Cu₂CoY₃ (Pnma, #62) by DFT-r2SCAN -> maximum integrated spin magnetization within an atomic sphere 1.09 Bohr magnetons, total energy of the lowest non-AM ordering minus that of the lowest AM ordering -32 meV per magnetic atom
Ce2AuS4 (C2/m) by DFT-HSE06 -> calculated lowest direct bandgap 1.08 eV